DFT-r2SCAN run on RuSi (Pm-3m), Na on Ru's site, rich limits set by the pure elements or spontaneous vacancies, ignoring other compounds (remark: not checked against measurements) finished: Na impurity formation energy in the Ru-rich limit, referenced to bulk Na = 3.20 eV, Na impurity formation energy in the Si-rich limit, referenced to bulk Na = 2.93 eV
PBEsol on r2SCAN geometries run on Ti2N (P42/mnm), calcium at the titanium position (Ca_{Ti}) (remark: not checked against measurements) finished: solution energy of Ca relative to bulk Ca and bulk Ti = 3.04 eV
RPBE on r2SCAN geometries run on NbAl3 (I4/mmm), In on Nb's site, rich limits set by the pure elements or spontaneous vacancies, ignoring other compounds (remark: not checked against measurements) finished: In impurity formation energy in the Nb-rich limit, referenced to bulk In = 4.01 eV, In impurity formation energy in the Al-rich limit, referenced to bulk In = 2.34 eV
DFT-r2SCAN run on CuAl2 (I4/mcm), V on Cu's site (remark: not checked against measurements) finished: solution energy of V relative to bulk V and bulk Cu = 1.12 eV
PBEsol on rescaled r2SCAN geometries run on MoSi2 (I4/mmm), bound H–vacancy pair, with the vacancy on the Mo site,, H adjacent to 1 Si, relative to the defect-free crystal and gas-phase H2, pure Mo as reservoir for the removed Mo (remark: not checked against measurements; vacancy energies converge slowly with the cell's size in this crystal) finished: solution energy without ZPE correction = 4.31 eV, ZPE-corrected solution energy (ZPE from r2SCAN) = 4.36 eV
PBEsol on r2SCAN geometries run on TiB2 (P6/mmm), Sn on Ti's site (remark: not checked against measurements; may not be converged with the cell's size) finished: solution energy of Sn relative to bulk Sn and bulk Ti = 7.67 eV
PBEsol on rescaled r2SCAN geometries run on Ta5N6 (P63/mcm), bound F–vacancy pair, with the vacancy on the N site,, F coordinated by 4 Ta and 4 N, vacancy formation energy included, F from HF releasing H2, removed N referenced to elemental N (remark: not checked against measurements; the real crystal is probably full of vacancies, unlike this ideal one) finished: solution energy without ZPE correction = 2.80 eV, ZPE-corrected solution energy (ZPE from r2SCAN) = 2.74 eV
DD-PBE0 on r2SCAN geometries run on Y atom inserted into amorphous La2O3, total charge +3, EF halfway between the band edges, sample mean over cells with the metal at each cell's lowest-energy site (remark: not checked against measurements; a learned potential made the glass; the glass settled further in some cells) finished: insertion energy relative to an isolated Y atom = -11.35 eV
rev-vdW-DF2 on r2SCAN+rVV10 geometries run on a-ZrSiO4, one triplet O2 molecule, at the minimum-energy site of one simulation cell, centre 2.43 Å from the closest atom of the guest-free glass, closest contact O···O = 2.44 Å (remark: not checked against measurements; a learned potential made the glass; the search can miss sites where the gas takes an electron or reacts) finished: dissolution energy (referenced to the free gas, negative if favorable) = 0.31 eV
PBEsol on r2SCAN geometries run on TiAl3 (I4/mmm), V on Ti's site, rich limits set by the pure elements or spontaneous vacancies, ignoring other compounds (remark: not checked against measurements) finished: V impurity formation energy in the Ti-rich limit, referenced to bulk V = 0.54 eV, V impurity formation energy in the Al-rich limit, referenced to bulk V = -1.08 eV
r2SCAN on r2SCAN+rVV10 geometries run on amorphous GeO2, one HF molecule, at one cell's lowest site, centred 2.63 Å from the nearest atom of the undisturbed glass, closest contact H to O 1.72 Å (remark: not checked against measurements; a learned potential made the glass) finished: dissolution energy (referenced to the free gas, negative if favorable) = -0.64 eV
rev-vdW-DF2 on r2SCAN+rVV10 geometries run on a-GeS2, one NH3 molecule, most favorable site in one cell, center to nearest glass atom 2.07 Å before insertion, shortest contact after insertion 1.98 Å for N–Ge (remark: not checked against measurements; a learned potential made the glass; bonds of the glass change) finished: dissolution energy (referenced to the free gas, negative if favorable) = -1.13 eV
DFT-r2SCAN run on Pd atom inserted into amorphous Ru72B28, atom relaxed after insertion at the largest voids, unweighted mean over sites (remark: not checked against measurements; a learned potential made the glass) finished: dissolution energy relative to bulk Pd = 1.39 eV, transition-state solution energy for the easiest hop, relative to bulk palladium = 3.23 eV
RPBE on r2SCAN geometries run on La atom inserted into amorphous W50Si20N30, atom relaxed after insertion at the largest voids, unweighted mean over sites (remark: not checked against measurements; a learned potential made the glass) finished: dissolution energy relative to bulk La = -1.11 eV
RPBE on r2SCAN geometries run on MoC (P-6m2), vanadium interstitial (remark: not checked against measurements) finished: dissolution energy of V, referenced to bulk V = 6.32 eV
RPBE on r2SCAN geometries run on TiSi2 (Cmcm), Pd on Ti's site (remark: not checked against measurements) finished: solution energy of Pd relative to bulk Pd and bulk Ti = 2.37 eV
r2SCAN+rVV10 on rescaled r2SCAN geometries run on Ta2C (P-3m1), bound N–vacancy pair, with the vacancy on the Ta site,, N at Ta vacancy, 5 Ta and 1 C neighbours, host C displaced off lattice sites, vacancy formation included, N from NH3 releasing H2, elemental Ta reference (remark: not checked against measurements) finished: solution energy without ZPE correction = 3.99 eV, ZPE-corrected solution energy (ZPE from r2SCAN) = 3.58 eV
DFT-r2SCAN run on IrSi (Pnma), calcium at the silicon position (Ca_{Si}) (remark: not checked against measurements; may not be converged with the cell's size) finished: solution energy of Ca relative to bulk Ca and bulk Si = 2.75 eV
DD-PBE0 on r2SCAN geometries run on single Ga interstitial in densified amorphous SiO2, charge state q = 0, lowest-energy site per supercell, averaged over supercells (remark: not checked against measurements; the glass is a bond-switching model) finished: insertion energy relative to an isolated Ga atom = 0.09 eV
DFT-r2SCAN run on Mo3Si (Pm-3n), tungsten at the silicon position (W_{Si}), chemical potentials bounded by the elemental phases or spontaneous vacancy formation, competing compounds not considered (remark: not checked against measurements) finished: W impurity formation energy in the Mo-rich limit, referenced to bulk W = 1.07 eV, W impurity formation energy in the Si-rich limit, referenced to bulk W = 2.39 eV
PBEsol on rescaled r2SCAN geometries run on ZrN (Fm-3m), bound O–vacancy pair, with the vacancy on the Zr site,, O neighboring 3 Zr and 4 N, vacancy creation included, reference states: O2(g) for added O, elemental zirconium for removed Zr (remark: not checked against measurements; a site further from the vacancy may bind it more) finished: solution energy without ZPE correction = 2.80 eV, ZPE-corrected solution energy (ZPE from r2SCAN) = 2.85 eV
optB86b-vdW on r2SCAN geometries run on RuTi (Pm-3m), nickel at the titanium position (Ni_{Ti}) (remark: not checked against measurements) finished: solution energy of Ni relative to bulk Ni and bulk Ti = 2.09 eV
RPBE on r2SCAN geometries run on RhSi (Pnma), lanthanum at the rhodium position (La_{Rh}) (remark: not checked against measurements) finished: solution energy of La relative to bulk La and bulk Rh = 3.20 eV
DFT-r2SCAN run on AuAl2 (Fm-3m), Zn on Al's site (remark: not checked against measurements) finished: solution energy of Zn relative to bulk Zn and bulk Al = 0.53 eV